DFT results

the reaction SiHOC(CH3)(CHC(CH3)(O))* → acac* + SiH* on Ru(10-15), acac: acetylacetonate by harmonic transition-state theory on rev-vdW-DF2 (remark: this method missed its lab check on barriers; a bond is so stretched that an adsorbate may be little more than its pieces; the saddle has no imaginary mode on a rigid slab; a lower path, on which other bonds change too, may exist; the barrier may be far too high, as the path may not begin at the reactant's lowest pose; the saddle is mainly another motion than the bond's breaking) → log10 of the forward rate constant in s⁻¹ (200 °C) -1.0, log10 of the forward rate constant in s⁻¹ (300 °C) 1.5, log10 of the forward rate constant in s⁻¹ (400 °C) 3.2
RuHCl(CO)$_3$* → RuCl(CO)$_3$* + H* on the Al-terminated RuAl(100) surface by harmonic transition-state theory on r²SCAN+rVV10//rev-vdW-DF2 (remark: the same calculation in rev-vdW-DF2 missed its lab check on barriers; the barrier may be too low, as DFT didn't follow the whole path) → log10 of the forward rate constant in s⁻¹ (200 °C) 5.2, log10 of the forward rate constant in s⁻¹ (300 °C) 6.5, log10 of the forward rate constant in s⁻¹ (400 °C) 7.5, log10 of the backward rate constant in s⁻¹ (300 °C, per site at unit coverages) 6.6
dissociation of adsorbed CH$_3$CH$_2$CH$_2$CH$_3$ into adsorbed CH$_3$CH$_2$CH$_2$CH$_2$ and H on Rh(111) by harmonic transition-state theory on optB88-vdW//rev-vdW-DF2 (remark: the same calculation in rev-vdW-DF2 missed its lab check on barriers) → log10 of the forward rate constant in s⁻¹ (200 °C) 5.7, log10 of the forward rate constant in s⁻¹ (300 °C) 6.8, log10 of the forward rate constant in s⁻¹ (400 °C) 7.7, log10 of the backward rate constant in s⁻¹ (300 °C, per site at unit coverages) 8.0, log10 of the reaction probability per collision from the gas (300 °C) -3.1
reaction AlCpI2* → AlCpI* + I* on Al/Sc-terminated Al3Sc(111) by harmonic transition-state theory on r²SCAN+rVV10//rev-vdW-DF2 (remark: the same calculation in rev-vdW-DF2 missed its lab check on barriers) → log10 of the forward rate constant in s⁻¹ (200 °C) 11.2, log10 of the forward rate constant in s⁻¹ (300 °C) 11.5, log10 of the forward rate constant in s⁻¹ (400 °C) 11.6, log10 of the backward rate constant in s⁻¹ (300 °C, per site at unit coverages) 9.7, log10 of the reaction probability per collision from the gas (300 °C) 0.0
surface reaction AlH3I* + TiI3* → TiHI3* + AlH2I* on the Al-terminated γ-TiAl(110) surface by harmonic transition-state theory on r²SCAN+rVV10//rev-vdW-DF2 (remark: the same calculation in rev-vdW-DF2 missed its lab check on barriers; a bond is so stretched that an adsorbate may be little more than its pieces; the saddle is only one stage's, and another may be higher; DFT didn't follow the whole path; the slab's lower magnetic state isn't used) → log10 of the forward rate constant in s⁻¹ (200 °C, per site at unit coverages) 10.9, log10 of the forward rate constant in s⁻¹ (300 °C, per site at unit coverages) 11.3, log10 of the forward rate constant in s⁻¹ (400 °C, per site at unit coverages) 11.5, log10 of the backward rate constant in s⁻¹ (300 °C, per site at unit coverages) 9.9
TiNF$_2$* dissociation into TiF$_2$* and N* on the N/Ti-terminated TiN(100) surface by harmonic transition-state theory on r²SCAN+rVV10//rev-vdW-DF2 (remark: the same calculation in rev-vdW-DF2 missed its lab check on barriers) → log10 of the forward rate constant in s⁻¹ (200 °C) -18.0, log10 of the forward rate constant in s⁻¹ (300 °C) -12.6, log10 of the forward rate constant in s⁻¹ (400 °C) -8.8, log10 of the backward rate constant in s⁻¹ (300 °C, per site at unit coverages) 10.9
H loss from adsorbed CH$_3$NCH$_2$ to give CH$_2$NCH$_2$* and H* on β-Mo$_2$N(001) with Mo/N termination by harmonic transition-state theory on r²SCAN+rVV10//rev-vdW-DF2 (remark: the same calculation in rev-vdW-DF2 missed its lab check on barriers) → log10 of the forward rate constant in s⁻¹ (200 °C) 7.0, log10 of the forward rate constant in s⁻¹ (300 °C) 7.9, log10 of the forward rate constant in s⁻¹ (400 °C) 8.7, log10 of the reaction probability per collision from the gas (300 °C) 0.0
CH$_2$C* dissociation to CHC* + H* on O/Ir(111) with 7.8 O atoms/nm², 1.03 nm² cell by harmonic transition-state theory on RPBE//rev-vdW-DF2 → log10 of the forward rate constant in s⁻¹ (200 °C) -5.9, log10 of the forward rate constant in s⁻¹ (300 °C) -2.5, log10 of the forward rate constant in s⁻¹ (400 °C) -0.1, log10 of the backward rate constant in s⁻¹ (300 °C, per site at unit coverages) 7.8
reaction CH$_3$NH(a) → CH$_3$N(a) + H(a) on PtSi(011), Si termination, b < a < c axis convention by harmonic transition-state theory on rev-vdW-DF2 (remark: this method missed its lab check on barriers) → log10 of the forward rate constant in s⁻¹ (200 °C) -4.7, log10 of the forward rate constant in s⁻¹ (300 °C) -1.7, log10 of the forward rate constant in s⁻¹ (400 °C) 0.5
CH$_3$CH$_2$CHC* → CH$_3$CHCHC* + H* on the Si-terminated NbSi$_2$(10$\bar{1}$2) surface by harmonic transition-state theory on RPBE//rev-vdW-DF2 → log10 of the forward rate constant in s⁻¹ (200 °C) 1.5, log10 of the forward rate constant in s⁻¹ (300 °C) 3.5, log10 of the forward rate constant in s⁻¹ (400 °C) 4.9, log10 of the backward rate constant in s⁻¹ (300 °C, per site at unit coverages) 2.5
dissociation of adsorbed CH$_3$CHOH into adsorbed CH$_2$CHOH and H on Cu(111) by harmonic transition-state theory on rev-vdW-DF2 (remark: this method missed its lab check on barriers) → log10 of the forward rate constant in s⁻¹ (200 °C) 7.3, log10 of the forward rate constant in s⁻¹ (300 °C) 8.5, log10 of the forward rate constant in s⁻¹ (400 °C) 9.4, log10 of the backward rate constant in s⁻¹ (300 °C, per site at unit coverages) 6.7
the reaction CpH* → (Cp)* + H* on Ni-terminated δ-Ni2Si(100) (axes b < a < c) by harmonic transition-state theory on RPBE//rev-vdW-DF2 → log10 of the forward rate constant in s⁻¹ (200 °C) 2.4, log10 of the forward rate constant in s⁻¹ (300 °C) 4.4, log10 of the forward rate constant in s⁻¹ (400 °C) 5.7, log10 of the backward rate constant in s⁻¹ (300 °C, per site at unit coverages) 6.1, log10 of the reaction probability per collision from the gas (300 °C) -5.4
loss of one Cl atom from adsorbed Al(C$_2$H$_5$)Cl to the surface, forming Al(C$_2$H$_5$)* and Cl*, on Al-terminated CuAl$_2$(001) (θ phase) by harmonic transition-state theory on rev-vdW-DF2 (remark: this method missed its lab check on barriers) → log10 of the forward rate constant in s⁻¹ (200 °C) 8.6, log10 of the forward rate constant in s⁻¹ (300 °C) 9.4, log10 of the forward rate constant in s⁻¹ (400 °C) 9.9, log10 of the backward rate constant in s⁻¹ (300 °C, per site at unit coverages) 10.5
dissociation of adsorbed CH$_2$C(N)NH$_2$ into adsorbed CH$_2$C(N)NH and H on the Ni/Si-terminated NiSi(111) surface by harmonic transition-state theory on optB88-vdW//rev-vdW-DF2 (remark: the same calculation in rev-vdW-DF2 missed its lab check on barriers; the surface itself rearranges) → log10 of the forward rate constant in s⁻¹ (200 °C) 1.7, log10 of the forward rate constant in s⁻¹ (300 °C) 3.5, log10 of the forward rate constant in s⁻¹ (400 °C) 4.8, log10 of the backward rate constant in s⁻¹ (300 °C, per site at unit coverages) -0.2
the reaction SiHCl* → SiH* + Cl* on Ni(111) by harmonic transition-state theory on rev-vdW-DF2 (remark: this method missed its lab check on barriers) → log10 of the forward rate constant in s⁻¹ (200 °C) 11.1, log10 of the forward rate constant in s⁻¹ (300 °C) 11.3, log10 of the forward rate constant in s⁻¹ (400 °C) 11.5, log10 of the backward rate constant in s⁻¹ (300 °C, per site at unit coverages) 7.6
dissociation of adsorbed CH$_3$CHC into adsorbed CH$_2$CHC and H on Mo(110) by harmonic transition-state theory on RPBE//rev-vdW-DF2 → log10 of the forward rate constant in s⁻¹ (200 °C) 8.7, log10 of the forward rate constant in s⁻¹ (300 °C) 9.4, log10 of the forward rate constant in s⁻¹ (400 °C) 9.9, log10 of the backward rate constant in s⁻¹ (300 °C, per site at unit coverages) 6.3